Computed values

| Compound | Symmetry | Case | Functional | Remark | Result |
|---|---|---|---|---|---|
| 2H-YCuO2 | P63/mmc | -1% biaxial strain in the (0001) plane | AM05 | - | mean atomic volume 15.0 Å3/atom |
| Na2SrPbCl6 | R3 | [11-20]–[1-100] shear strain: +2.25% | DFT-r2SCAN | - | static dielectric constant ε0 7.9 |
| Rb2CaMgSb2 | P-4m2 | - | SOGGA | - | ΔHf -0.64 eV/atom |
| PbCdSn2Te4 | P2/m | -1.6% axial strain in the [001] direction | DFT-r2SCAN | without LO-TO splitting | ω_max(Γ) 117 cm-1 |